DFT results

1. MgS in P-43m, No. 215: r²SCAN ΔEf -1.4 eV per atom; vs experimental value: MgS (Fm-3m): formation enthalpy -347 kJ/mol (298 K)
2. Al9Mn8Ge7 in P4mm, No. 99: r²SCAN bulk modulus B0 114 GPa
3. (0001)-oriented Ru3Mn2Zr surface in P-3m1, No. 164: r²SCAN E_surf 2.0 J/m2
4. W2InN5 in Pbam, No. 55: PET-MAD, harmonic, on a structure that the potential relaxed and DFT didn't frequency of the softest zone-centre optic mode with a machine-learning interatomic potential (negative when imaginary) 49 1/cm, ML-potential frequency of the top Gamma-point phonon excluding the LO shift 1085 1/cm, MLIP-predicted frequency of the softest cell-doubling mode (negative for an unstable mode) 37 1/cm, frequency of the most unstable phonon mode with a machine-learned interatomic potential (negative, or 0 if all modes are stable) 0 1/cm, highest phonon wavenumber calculated with a machine-learning force field 1097 1/cm, first moment of the normalised phonon DOS from a machine-learned potential 384 1/cm
5. Ba2SrFeN3 in Pm: r²SCAN ΔEf -0.7 eV per atom
6. Fe2Cu20O13 in R-3m, No. 166: r²SCAN+U crystallographic density Dx 6.05 g/cm3, energy relative to the most stable decomposition products 41 meV atom⁻¹
7. BaSbSe2S in P2_1/c, No. 14: vdW-DF-cx magnetic moment per atom 0.0 Bohr magnetons per atom
8. Sr3Sc3Sb4 in C2/m: r²SCAN V/N 31 Å^3/atom
9. Rh4FeLa2B4 in Fmmm, No. 69: GGA-PBEsol crystallographic density Dx 8.88 g/cm3, energy relative to the most stable decomposition products 24 meV atom⁻¹, density of states at the Fermi energy 0.16 per eV per atom
10. Ga4O5 in C2/m: r²SCAN ΔEf -1.9 eV per atom
11. FeMn in R-3m, No. 166: DFT-LDA E(lowest collinear) − E(noncollinear) 43.6 meV per magnetic atom, frozen-geometry noncollinear (NCL) energy gain 43.3 meV per magnetic atom, noncoplanar stabilization energy relative to the most stable coplanar or collinear spin configuration 12.9 meV per magnetic atom, E(trial's own order) − E(lowest order found, collinear or not) 142.0 meV per magnetic atom, angle between the closest noncollinear magnetic moments 109 °, net magnetic moment per magnetic atom with unconstrained spin directions 0.00 μ_B
12. Ga2SiTe5 in Pmmn, No. 59: r²SCAN+rVV10 crystallographic density Dx 5.16 g/cm3, energy relative to the most stable decomposition products 33 meV atom⁻¹, E_coh 3.16 eV per atom
13. ScYSr3As4 in P4/nmm, No. 129: r²SCAN V/N 28 Å^3/atom
14. rutile GeO2 in P42/mnm: the Wannier-Mott model (on r²SCAN's masses and permittivity) (remark: by the Wannier-Mott model) theoretical Eb of the optical-gap exciton 0.19 eV
15. VBiO4 in P4/nbm, No. 125: r²SCAN ΔEf -2.1 eV per atom
16. La6Ni23 in Fm-3m: r²SCAN V/N 15 Å^3/atom